With DFT (r2SCAN), we obtain for CaMg$_{5}$N$_{2}$Bi$_{2}$ (I4/mmm) (remark: doubtful: the cell and its end members may not have kept one structure) a mixing energy relative to Ca$_{3}$NBi and Mg$_{3}$NBi in the Pm$\bar{3}$m structure of 13.45 meV/atom.